First-principles data

Formula, Symmetry, Case, Theory, Remark, Heat of formation [eV atom⁻¹]
CsAuTeSe2, C2/c, -, DFT-HSE06, -, -0.6
BaMgY2O5, Immm, -, DFT-r2SCAN, -, -3.5
ZrAg5, C2/m, -, DFT-r2SCAN, -, 0.0
TiWSi4, C2/m, -, optPBE-vdW, doubtful: it includes the strain energy of another functional's geometry, -0.1
AlB2-type yttrium diboride, P6/mmm, -, DFT-r2SCAN, -, -0.6
Ta4AuSiC2, P-6m2, -, SOGGA, doubtful: it includes the strain energy of another functional's geometry, -0.5
Rh4BiP3S4, R3, -, MACE-MPA-0+D3(BJ) (machine-learned potential), -, -0.7
Hf2GaN, R-3m, -, mBEEF, doubtful: it includes the strain energy of another functional's geometry, -1.1
NaCl-type yttrium monosulphide, -, -, mBEEF, doubtful: it includes the strain energy of another functional's geometry, -2.2
InAl4As2Sb3, Cm, -, SevenNet-0+D3(BJ) (machine-learned potential), -, -0.2
Co10MoWSi8, I4/mmm, -, DFT-PBEsol, -, -0.5
La4FeCuCo2Ge8, Cm, -, DFT-r2SCAN, doubtful: it includes the strain energy of another functional's geometry, -0.6
Ir2RhPt12, I4/m, -, DFT-PBEsol, -, 0.0
RbBe2F5, C2, -, SevenNet-l3i5 (machine-learned potential), -, -3.3
Cr2AgS4, C2/m, -, DFT-r2SCAN, -, -0.8
Pt4NiAl5, Cmmm, -, r²SCAN+rVV10, -, -0.9
Ta4CoIr3Ge4, R3m, -, DFT-r2SCAN, -, -0.3
CdIn2GeAs4, I-42m, -, DFT-PBEsol, -, -0.1
barium zinc oxide, Pna21, -, MACE-MPA-0+D3(BJ) (machine-learned potential), -, -2.1
Ni3Cu4, R3m, -, TM, doubtful: it includes the strain energy of another functional's geometry, 0.0
ZrFeGa, P-62m, -, MACE-MPA-0 (machine-learned potential), -, -0.4
Hf2Ta6Si3Ge, C2, -, DFT-PBEsol, -, -0.6
InGa3Se4, P2/m, "two-dimensional crystal, 1-layer slab", PET-MAD-S 1.6+D3(BJ) (machine-learned potential), -, -0.6
InB2P2As, P3m1, -, DFT-r2SCAN, -, 0.1